Calculations on an O atom (bonded to 2 In and 1 Ga; 3.63 Å from the defect) at an O vacancy holding one H (charge +1; as H on metal; the missing O was bonded to 2 In and 2 Zn; nearest metals Zn at 1.9 Å, In at 2.0 Å, In at 2.4 Å, Zn at 2.5 Å and Zn at 3.8 Å) in non-crystalline InGaZnO<sub>4</sub> with r²SCAN (remark: such values missed their lab check; a learned potential made the glass) yield a ¹⁷O quadrupole coupling constant (C_Q) of 4.20 MHz and an asymmetry η<sub>Q</sub> of the quadrupole coupling tensor of 0.61.